First-principles data

[GGA-PBEsol] monoclinic NbVO5(010) surface (space group #8), 3.7 Å thick film: electron affinity (EA) = 4.63 eV
[r²SCAN] zinc-blende InSb (space group F-43m), (110) surface, 4.7 Å film: electron affinity (EA) = 3.76 eV; vs measured: electron affinity = 4.59 eV (single crystal, (110) face, photoelectric threshold minus gap)
[HSE06@PBE] orthorhombic magnesium silicon phosphide(010) surface (space group #33), 8.1 Å thick film: electron affinity (EA) = 3.77 eV
[HSE06@PBE] InAl2P3 (space group Imm2), (100) surface, 8.0 Å film: electron affinity (EA) = 3.84 eV
[HSE06] Sc3BiS2Se2Te2, sheet (remark: doubtful): electron affinity (EA) = 4.88 eV
[GGA-PBE] InGaAlAs3, (11-20) slab, ~8 Å thick, indexed on the ordered crystal's axes, outermost As replaced by N: electron affinity (EA) = 3.95 eV
[LDA] rhombohedral MgZn3O4(11-20) surface (space group #160), 6.5 Å thick film: electron affinity (EA) = 4.47 eV
[LDA] 4H-tin disulfide (space group #186), nanosheet, 3-layer-thick film: electron affinity (EA) = 5.66 eV; vs measured: SnS2 (P-3m1): electron affinity = 4.16 eV (single crystal, 300 K, slight surface contamination, possible band bending, XPS and IPES)
[HSE06] Bi4Sb2Te9, Ti at the Sb position (TiSb) in a sheet, 1 of 4 replaced (remark: doubtful): electron affinity (EA) = 4.13 eV
[PW91] cadmium telluride(110) surface, 11.7 Å thick film: electron affinity (EA) = 3.96 eV; vs measured: CdTe (cubic, F-43m): electron affinity = 4.28 eV
[GGA-PBE] In2AlP2As (space group P3m1), (11-20) surface, 6.2 Å film: electron affinity (EA) = 4.59 eV
[HSE06@PBE] Mg2SnS3 (space group P-3m1), (10-10) surface, 13.1 Å film: electron affinity (EA) = 2.98 eV
[HSE06@PBE] rhombohedral TaNbMo2O11 (space group #160), nanosheet, 2-layer-thick film (remark: doubtful): electron affinity (EA) = 5.81 eV
[PBE+rVV10L] rhombohedral GaAsP2Se6 (space group #146), nanosheet, number of layers: 1: electron affinity (EA) = 4.31 eV
[r²SCAN] NaSbO2 (space group C2/c), (110) surface, 9.2 Å film: electron affinity (EA) = 1.99 eV
[LDA] 2H-SiC (space group P63mc), (10-10) surface, 13.4 Å film, hydrogen-capped: electron affinity (EA) = 2.36 eV
[GGA-PBEsol] rhombohedral Li5NCl2(11-20) surface (space group #166), 3.6 Å thick film: electron affinity (EA) = 1.92 eV
[GGA-PBE] PbCl2-type calcium fluoride(010) surface, 7.3 Å thick film: electron affinity (EA) = 1.41 eV
[HSE06@PBE] orthorhombic Na2ZnGeO4(110) surface (space group #20), 10.9 Å thick film: electron affinity (EA) = 2.45 eV
[HSE06@PBE] orthorhombic SnSiO4(100) surface (space group #31), 5.9 Å thick film: electron affinity (EA) = 5.79 eV
[LAK] Ge4H, nanosheet, F substitution at the outermost H sites: electron affinity (EA) = 6.65 eV
[LDA] monoclinic zirconium dioxide(001) surface (space group #14), 10.6 Å thick film (remark: doubtful: the cells may differ in a second way, such as a distortion that only some of them made, so their differences needn't come from the stated change): electron affinity (EA) = 3.77 eV; vs measured: ZrO2 (phase not stated): electron affinity = 2.07 eV
[LDA] rhombohedral GaBAs2(11-20) surface (space group #160), 3.7 Å thick film: electron affinity (EA) = 4.15 eV
[GGA-PBE] brookite (titanium dioxide), (010) surface, 13.9 Å thick film: electron affinity (EA) = 5.46 eV; vs measured: TiO2 (phase not stated): electron affinity = 4.1 eV
[rev-vdW-DF2] orthorhombic PbGePBr (space group #31), nanosheet, 2-layer-thick film: electron affinity (EA) = 4.80 eV
[GGA-PBE] monoclinic MnSbS2Br(010) surface (space group #12), 3.8 Å thick film: electron affinity (EA) = 4.22 eV
[PBE+D3(BJ)] CuInSe2 (space group P3m1), (11-20) surface, 8.1 Å film: electron affinity (EA) = 4.41 eV; vs measured: CuInSe2 (I-42d): electron affinity = 4.58 eV
[LDA] orthorhombic Hg2SeTe(110) surface (space group #26), 7.8 Å thick film: electron affinity (EA) = 4.72 eV
[HSE06@PBE] monoclinic Sr2HfZrO6(001) surface (space group #14), 8.8 Å thick film: electron affinity (EA) = 1.86 eV
[PBE0@PBE] orthorhombic GeSiO4(100) surface (space group #31), 4.2 Å thick film: electron affinity (EA) = 6.16 eV
[GGA-PBEsol] silicon nitride, (0001) slab, around 7 angstroms thick, outermost nitrogen swapped out for phosphorus: electron affinity (EA) = 4.37 eV
[r²SCAN] tetragonal SnPb3O4 (space group #107), nanosheet, number of layers: 1 (remark: doubtful): electron affinity (EA) = 2.37 eV